First-principles data

Q: What does PBE give for AgCuNiIn (P4/mmm) (superlattice with 1/1 periodicity)?
A: The atomic volume is 15 Å³ per atom.